Computed values

When the reaction MoOCl4 → MoOCl3* + Cl* on hydroxylated monoclinic HfO2(-111), with 2.3 terminal OH and 2.3 bridging OH per nm² (1.31 nm² cell) is calculated with optB88-vdW//r²SCAN+rVV10 (remark: r2SCAN+rVV10 missed its lab check on barriers; a higher saddle may lie on the way; a lower path may exist; includes a surface proton's move; other bonds change too; the adsorbed molecule has a nearly broken bond), the barrier height measured from the adsorbed state is 0.51 eV. We ran optB88-vdW//r²SCAN+rVV10 on the reaction C8H11O2Si* + H2 → C8H12O2Si + H* at a full inhibitor layer of trimethoxy(phenyl)silane (bound by SiPh(OMe)3 → SiC8H11O2* + CH3O*; 1.1 per nm²) on clean (100) surface of TiN (1.78 nm² surface unit cell) (remark: r2SCAN+rVV10 missed its lab check on layers' densities and losses; its electronic state is in doubt; other bonds change too) and found that its barrier height measured from the adsorbed state is 2.16 eV, its E_TS relative to the separated reactants is 2.02 eV, its reaction energy with the products still adsorbed, referenced to the separated reactants is 1.40 eV and its energy of desorption of the volatile product is 1.07 eV. When the reaction Ru(EtCp)* + H2 → RuH* + EtCpH on amorphous Si3N4 with 4.3 NH2 and 4.3 NH per nm², carrying the product of N-H* + Ru(EtCp)(NC4H4) → N-Ru(EtCp)* + pyrrole (1.16 nm² cell) is calculated with HSE06-D3(BJ)//r²SCAN+rVV10 (remark: not checked against measurements; a lower path may exist; its edge-sharing tetrahedra may be unusually reactive; one patch of a glass that a learned potential made; the precursor's own reaction is doubtful; the saddle covers only part of the step; the slab has a lower form), the barrier height measured from the adsorbed state is 0.90 eV and the E_TS relative to the separated reactants is 0.77 eV. We ran rev-vdW-DF2//r²SCAN+rVV10 on the reaction HfCp(NMe2)3 → Hf(NMe2)3* + C5H5* (HfCp(NMe2)3 = (cyclopentadienyl)tris(dimethylamido)hafnium) on clean Pt(111) surface (1.07 nm² surface unit cell) (remark: r2SCAN+rVV10 missed its lab check on barriers; a lower path may exist; crowded by its periodic images; its electronic state is in doubt) and found that its barrier height measured from the adsorbed state is 1.15 eV and its E_TS relative to the separated reactants is -1.43 eV. When the reaction MoF6 → MoF5* + F* on clean Ru(10-10) surface (0.92 nm² surface unit cell) is calculated with r²SCAN+rVV10 (remark: this method missed its lab check on barriers; r2SCAN+rVV10's magnetism here may be an artefact), the barrier height measured from the adsorbed state is 0.21 eV and the E_TS relative to the separated reactants is -3.14 eV. We ran ωB97M-V//r²SCAN+rVV10 on the reaction CCTBA → Co2(CO)5(C6H10)* + CO (CCTBA = dicobalt hexacarbonyl tert-butylacetylene) on methylated amorphous SiO2 (a model of SiOCH), with 2.8 Si-CH3 and 1.4 OH per nm² (1.45 nm² cell) (remark: r2SCAN+rVV10 missed its lab check on barriers; from a constrained structure, not a true saddle; its electronic state is in doubt; one patch of a glass that a learned potential made; the slab may have a lower form) and found that its barrier height measured from the adsorbed state is 1.26 eV and its E_TS relative to the separated reactants is 0.44 eV. We ran r²SCAN+rVV10 on the reaction Ru(PhEt)* + H2 → Ru(H2)* + PhEt on amorphous WO3 with 4.1 OH per nm² (a model of tungsten's native oxide), carrying the product of Ru(PhEt)(Et-chd) → Ru(PhEt)* + Et-chd (1.46 nm² surface unit cell) (remark: not checked against measurements; a lower path may exist; a spin crossing wasn't calculated; one patch of a glass that a learned potential made; the precursor's own reaction is doubtful; the products lie above the transition state; the saddle covers only an earlier part of the step) and found that its barrier height measured from the adsorbed state is 0.58 eV and its E_TS relative to the separated reactants is 0.47 eV. When the reaction MoO2(acac)2 → MoO2(acac)* + acac* (MoO2(acac)2 = bis(acetylacetonato)dioxomolybdenum) on hydroxylated monoclinic ZrO2(-111) facet bearing 4.5 bridging OH groups per square nanometer (1.33 nm² surface unit cell) is calculated with HSE06-D3(BJ)//r²SCAN+rVV10 (remark: r2SCAN+rVV10 missed its lab check on barriers; a lower path may exist; includes a rearrangement of the surface; the saddle may be that of another motion), the barrier height measured from the adsorbed state is 0.86 eV. We ran optB88-vdW//r²SCAN+rVV10 on the reaction C4H11O3Si* + H2 → Si(nBu)(OH)3 + H* at a full inhibitor layer of butyltrihydroxysilane (bound by Si(nBu)(OH)3 + OH* → SiC4H11O3* + H2O; 3.6 per nm²) on amorphous Al2O3 with 7.2 OH per nm² (1.11 nm² cell) (remark: r2SCAN+rVV10 missed its lab check on layers' densities and losses; one patch of a glass that a learned potential made; the slab has a lower form) and found that its barrier height measured from the adsorbed state is 2.28 eV, its E_TS relative to the separated reactants is 2.23 eV, its reaction energy with the products still adsorbed, referenced to the separated reactants is 1.71 eV, its energy of the separated products relative to the separated reactants is 3.19 eV and its energy of desorption of the volatile product is 1.48 eV. When the reaction Si(OH)(OtBu)3 → C12H27O4Si* + H* (by O-H scission; Si(OH)(OtBu)3 = tris(tert-butoxy)(hydroxy)silane) on clean Cu(111) surface (1.48 nm² surface unit cell) is calculated with RPBE//r²SCAN+rVV10 (remark: r2SCAN+rVV10 missed its lab check on barriers), the barrier height measured from the adsorbed state is 1.41 eV and the E_TS relative to the separated reactants is 2.20 eV. We ran r²SCAN+rVV10 on the reaction Ru(dmbd)(CO)3 → Ru(dmbd)(CO)2* + CO (Ru(dmbd)(CO)3 = tricarbonyl(2,3-dimethylbutadiene)ruthenium) on (110) face of silicon in which every outermost atom carries one hydrogen atom (1.25 nm² surface unit cell) (remark: this method missed its lab check on barriers) and found that its barrier height measured from the adsorbed state is 1.64 eV and its E_TS relative to the separated reactants is 1.18 eV. When the reaction Ru(CO)3(tmm·H)* + H2 → Ru(CO)2(tmm·H)(H2)* + CO on amorphous MoO3 with 4.1 OH per nm² (a model of molybdenum's native oxide), carrying the product of O-H* + Ru(tmm)(CO)3 → O-Ru(CO)3(tmm·H)* (1.46 nm² surface unit cell) is calculated with r²SCAN+rVV10 (remark: not checked against measurements; one patch of a glass that a learned potential made; the ligand could probably leave far faster unaided), the barrier height measured from the adsorbed state is 1.64 eV and the E_TS relative to the separated reactants is 1.40 eV. When the reaction Mo(NMe2)4 → C8H23MoN4* + H* (by C-H scission; Mo(NMe2)4 = tetrakis(dimethylamido)molybdenum) on disordered RuO2 layer on Ru(0001), with 3.8 OH per nm² (a model of ruthenium's native oxide) (1.57 nm² surface unit cell) is calculated with RPBE//r²SCAN+rVV10 (remark: r2SCAN+rVV10 missed its lab check on barriers; includes a change of the surface's moments; includes a rearrangement of the surface; its electronic state is in doubt; one patch of a glass that a learned potential made), the barrier height measured from the adsorbed state is 0.49 eV. When the reaction [C4H9O3P]H* + MoCl5 → [C4H9O3P]MoCl4* + HCl at a full inhibitor layer of butylphosphonic acid (bound by BuPO3H2 → PC4H10O3* + ½ H2; 5.2 per nm²) on distorted bare cubic TaN(100) surface (1.54 nm² surface unit cell) is calculated with optB88-vdW//r²SCAN+rVV10 (remark: not checked against measurements; its electronic state is in doubt; the adsorbed precursor is ionized, so this holds only at about one per cell; the ideal slab's distortion is peculiar to this cell), the barrier height measured from the adsorbed state is 2.93 eV. When the reaction Ru(tmm)(CO)3 → C7H5O3Ru* + H* (by C-H scission; Ru(tmm)(CO)3 = tricarbonyl(trimethylenemethane)ruthenium) on Co(0001), with a full layer of H in fcc hollows (0.84 nm² cell) is calculated with r²SCAN+rVV10 (remark: this method missed its lab check on barriers), the barrier height measured from the adsorbed state is 2.25 eV and the E_TS relative to the separated reactants is 1.75 eV. We ran RPBE//r²SCAN+rVV10 on the reaction C6H5S* + H2O → PhSH + OH* at a full inhibitor layer of benzenethiol (bound by PhSH → C6H5S* + ½ H2; 2.0 per nm²) on clean W(110) surface (1.48 nm² surface unit cell) (remark: r2SCAN+rVV10 missed its lab check on layers' densities and losses) and found that its barrier height measured from the adsorbed state is 1.30 eV, its E_TS relative to the separated reactants is 1.39 eV, its reaction energy with the products still adsorbed, referenced to the separated reactants is 1.18 eV, its energy of the separated products relative to the separated reactants is 1.78 eV, its net reaction energy with reactants and products at infinite separation and the surface annealed is 1.47 eV and its energy of desorption of the volatile product is 0.60 eV. When the reaction Ru(cymene)(chd) → C16H21Ru* + H* (by C-H scission, and then H2O leaves to the gas, taking the surface's OH with it; Ru(cymene)(chd) = (1,3-cyclohexadiene)(p-cymene)ruthenium) on Cu2O(100) surface bearing 5.6 bridging OH groups per nm², representing the native oxide of copper (1.43 nm² surface unit cell) is calculated with HSE06-D3(BJ)//r²SCAN+rVV10 (remark: r2SCAN+rVV10 missed its lab check on barriers; a lower path may exist; crowded by its periodic images), the barrier height measured from the adsorbed state is 1.73 eV. We ran ωB97M-V//r²SCAN+rVV10 on the reaction MoOF3* + H2 → MoHOF2* + HF on O-MoOF3*-bearing amorphous Ta2O5 surface with 4.7 OH per nm², made by O-H* + MoOF4 → O-MoOF3* + HF (1.27 nm² surface unit cell) (remark: not checked against measurements; an unconfirmed saddle; one patch of a glass that a learned potential made; the precursor's own reaction is doubtful; the slab has a lower form) and found that its barrier height measured from the adsorbed state is 1.38 eV and its E_TS relative to the separated reactants is 1.30 eV. We ran optB88-vdW//r²SCAN+rVV10 on the reaction MoOF3* + H2 → MoHF3(OH)* on wurtzite CoO(0001) with 5.7 bridging OH per nm² (a model of cobalt's native oxide), carrying the product of MoOF4 → MoOF3* + F* (1.40 nm² cell) (remark: not checked against measurements; the precursor's own reaction is doubtful; this method nearly closes the oxide's gap) and found that its barrier height measured from the adsorbed state is 1.66 eV, its E_TS relative to the separated reactants is 1.55 eV and its reaction energy with the products still adsorbed, referenced to the separated reactants is 0.92 eV.